Computed values

The Cl_C–B_C pair in 4H-SiC in P6_3mc, #186 (4H polytype, charge -1, spin 1/2, on the hexagonal site of C and the quasi-cubic site of C, about C1 symmetry, nucleus: B with 4 Si at 1.86 to 1.93 Å, part of the defect, 5.34 Å from the atom with the most spin) was studied in HSE (remark: in a test radical the isotropic part was over 25% off the all-electron value), where its principal ¹¹B hyperfine coupling constant of smallest magnitude equals -0.14 MHz, its middle ¹¹B hyperfine tensor eigenvalue (ordered by magnitude) equals -0.22 MHz, its ¹¹B principal hyperfine component Azz (largest in magnitude) equals 0.46 MHz and its part of the ¹¹B hyperfine constant a_iso due to core-electron spin polarization equals -0.17 MHz.

The O_N–C_B pair in c-BN (charge -1, spin 1/2, about Cs symmetry, nucleus: B with 4 N at 1.52 to 1.59 Å, 2.11 Å from the atom with the most spin, mean of 2 alike) was studied in HSE (remark: in a test radical the isotropic part was over 25% off the all-electron value), where its principal ¹¹B hyperfine coupling constant of smallest magnitude equals 8.99 MHz, its middle ¹¹B hyperfine tensor eigenvalue (ordered by magnitude) equals 10.7 MHz, its ¹¹B principal hyperfine component Azz (largest in magnitude) equals 13.0 MHz and its part of the ¹¹B hyperfine constant a_iso due to core-electron spin polarization equals 0.31 MHz.